Simulation summary

[HSE06] K3Gd(PO4)2 (space group P21/m): computed band gap = 6.8 eV
[HSE06] NiNb2O6 (space group P1): computed band gap = 3.2 eV [experimental value: NiNb2O6 (columbite-type orthorhombic, Pbcn): band gap 2.2 eV]
[HSE06] Ba4SiAs4 (space group No. 218): computed band gap = 1.6 eV
[HSE06] Sr6P2NCl3 (space group C2/m): computed band gap = 2.3 eV
[HSE06] Ra2CoB6O12 (space group R-3): computed band gap = 5.0 eV
[HSE06] Rb2TlInF6 (space group R-3): computed band gap = 5.5 eV
[HSE06] HfTaN (space group C2/m): computed band gap = 0.0 eV
[HSE06] Na2SbB3O8 (space group No. 14): computed band gap = 5.8 eV
[GW (G0W0@r2SCAN)] MgCdTe2 (space group No. 160): computed band gap = 2.7 eV
[HSE06] Sr2ZnRhO6 (space group No. 14): computed band gap = 1.2 eV
[HSE06] ZrGeTeSe3 (space group No. 36): computed band gap = 0.9 eV
[r²SCAN] MgTaF6 (space group P-1): computed band gap = 1.0 eV